## Br4InKTl2 (space group P2/m, no. 10)
r2SCAN results
r2SCAN E_g w/o SOC: 1.99 eV

## Cl6CsInPb (space group P312, no. 149)
r2SCAN results
r2SCAN E_g w/o SOC: 3.89 eV

## La3O6Y (space group R-3, no. 148)
r2SCAN results
r2SCAN E_g w/o SOC: 4.31 eV

## Cs3SbSe4 (space group Pnma, no. 62)
r2SCAN results
r2SCAN E_g w/o SOC: 1.96 eV

## BiAlO3 (space group P4mm)
r2SCAN results
r2SCAN E_g w/o SOC: 2.35 eV

## As3Cs5Si (space group Pnma, no. 62)
r2SCAN results
r2SCAN E_g w/o SOC: 0.98 eV

## BaCuLaSSeTe (space group Pnma, no. 62)
r2SCAN results
r2SCAN E_g w/o SOC: 1.06 eV

## F8PaRb3 (space group I4/mmm, no. 139)
r2SCAN results
r2SCAN E_g w/o SOC: 5.09 eV

## C8H7Cl2N3S (space group P-1, no. 2)
r2SCAN results
r2SCAN E_g w/o SOC: 2.25 eV

## LiBaLaSe3 (space group Cmcm)
r2SCAN results
r2SCAN E_g w/o SOC: 2.11 eV

## Br8In2KLi (space group I-4m2, no. 119)
r2SCAN results
r2SCAN E_g w/o SOC: 3.31 eV

## KLiCN2 (space group P2/c)
r2SCAN results
r2SCAN E_g w/o SOC: 4.17 eV